Computed values

Compound & Case & Method & Remark & Thermodynamic charge-state transition energy (+1/-1) from the top of the silicon valence band [eV] \\
\hline
a Si dangling bond (backed by two N and one O) with added S near the interface of Si4O5N2 on Si(001) & 4.1 Å into the amorphous Si4O5N2 from interface 1 & HISS & one site in one model; a lower structure may be missing; the passivant also bonds to other atoms; its rebonding leaves an atom further out short of a bond; the same calculation in HSE06 missed its lab check & 0.46 \\